First-principles data

crystal	symmetry	theory	E_form [eV/atom]	experimental value
C3H5N3S	P21/c	r²SCAN+rVV10	0.0	-
Sn3 Sr1 Ti1	P63/mmc	r2SCAN meta-GGA	-0.4	-
Na2Ca3PuO6	C2/m	r2SCAN meta-GGA	-2.9	-
Ag1 Ti1 Zr1	P4/nmm	r2SCAN meta-GGA	-0.1	-
Sc2ZrZn3	P4/mmm	r2SCAN meta-GGA	-0.4	-
Cl8 Ga3 Tl1	C2/m	r²SCAN+rVV10	-1.3	-
K1 Rb2 Se4 Ta1	I-42m	r²SCAN+rVV10	-1.3	-
Cu1 Mg1 O7 P2	P-1	r²SCAN+U	-2.4	-
Cr5 P3	I4/mcm	r2SCAN meta-GGA	-0.3	-
NiTe5	Cmmm	r²SCAN+rVV10	0.0	-
Gd1 O6 Pa1 Sr2	Fm-3m	r2SCAN meta-GGA	-3.4	-
Ga3 Pt2 Rh1 Sc3	P-62m	r2SCAN meta-GGA	-1.1	-
Br9 Cu2 K3 Ni1	C2/m	r²SCAN+U+rVV10	-1.0	-
La1 Ni4 Si1	Cmmm	r2SCAN meta-GGA	-0.5	-
Ni1 Sr4 Zn3	Pmm2	r2SCAN meta-GGA	-0.1	-
Be1 Ge1 Li2 S4	I-4	r2SCAN meta-GGA	-1.1	-
Ge1 S2	Ibam	r²SCAN+rVV10	-0.4	Ge1 S2 (phase not stated): formation enthalpy = -125.4 kJ/mol, or -0.4332 eV/atom (298 K)
F6 Te1	Pnma	r²SCAN+rVV10	-2.2	-
Cl2 Cu2 I1 Rb1	P21/m	r²SCAN+rVV10	-1.1	-
Ba2 Mg12 Zn5	R-3m	r2SCAN meta-GGA	-0.1	-
Au2 Pd4 Zn3	C2/m	r2SCAN meta-GGA	-0.4	-
Ag1 As4 Ba2 Cu3	P-4m2	r2SCAN meta-GGA	-0.6	-
Ga1 Pd6 Zr1	P4/mmm	r2SCAN meta-GGA	-0.7	-
Co4 Ge4 Y3	Immm	r2SCAN meta-GGA	-0.5	-
Br4 In1 K2 Na1	P2/m	r²SCAN+rVV10	-1.6	-
Cs4 O10 Pa3	I4/mmm	r2SCAN meta-GGA	-3.0	-
Nb2 Rb3 S11	P21/c	r²SCAN+rVV10	-1.0	-
V6RhAs	Pm-3	r2SCAN meta-GGA	-0.4	-
C12H18CdN2O6	C2/c	r²SCAN+rVV10	-0.4	-
Cl5 Cs1 Na1 Y1	C2/c	r²SCAN+rVV10	-2.5	-
Ir1 La2 Rh4 Sb3	P-4m2	r2SCAN meta-GGA	-0.8	-
CrIrPt	I4mm	r2SCAN meta-GGA	-0.3	-